Calculated properties

Ho3Os4Si13 (Pm-3n) was studied in r²SCAN, where its mean atomic volume equals 17 Å^3/atom.